First-principles data

At the ωB97X-D3(BJ) level, the first-order saddle point on the gas-phase protolysis pathway from Ir(CH3O)F5 + CH3OH to Ir(CH3O)2F4 + HF (quartet path, step 2 of 2) shows a length of the Ir–F bond that is cleaved in the reaction of 2.64 Å, an Ir-F Mayer bond order (bond broken by the reaction) of 0.14, a length of the H–O bond that is cleaved in the reaction of 1.80 Å, a H-O Mayer bond order (bond broken by the reaction) of 0.04, an Ir-O bond distance (bond that forms during the reaction) of 2.74 Å and a bond order (Mayer) of the Ir–O bond formed on going from reactants to products of 0.09.